DFT results

According to DFT-PBE, TiCr2Si6 (C222) has a volume of 12.7 Å³ per atom. At the DFT-PBE level, CSi$_{5}$ (Amm2, no. 38) shows a volume of 16.9 Å³ per atom. According to DFT (LDA), Ga$_{2}$Ag$_{2}$SeS$_{3}$ (C2, no. 5) has a volume of 21.2 Å³ per atom. At the r2SCAN+D3(BJ) level, Pt$_{2}$HfSe$_{2}$S$_{3}$Te (Cm, no. 8) shows a volume of 22.4 Å³ per atom. At the MACE-MPA-0 (machine-learned potential) level, Ta$_{2}$HfC$_{3}$ (P$\bar{3}$m1, no. 164) shows a volume of 11.5 Å³ per atom. According to PET-OMat-S (machine-learned potential), NbTi$_{2}$N$_{3}$ (I4/mmm, no. 139) has a volume of 10.2 Å³ per atom. At the DFT-PBE level, PdNiSi2 (Pmc21) shows a volume of 13.6 Å³ per atom. At the MACE-MPA-0 (machine-learned potential) level, AlScYN$_{3}$ (Imm2, no. 44) shows a volume of 11.7 Å³ per atom. At the DFT (r2SCAN) level, InGaP2 (P3m1) shows a volume of 22.9 Å³ per atom. According to PET-OMat-S (machine-learned potential), CoZnCa$_{2}$Si$_{4}$O$_{12}$ (C2, no. 5) has a volume of 11.5 Å³ per atom. At the DFT (r2SCAN) level, L12 AuPd$_{3}$ shows a volume of 15.5 Å³ per atom. At the PET-MAD-S 1.6+D3(BJ) (machine-learned potential) level, GaLaTe$_{3}$ (P3m1, no. 156) shows a volume of 35.6 Å³ per atom.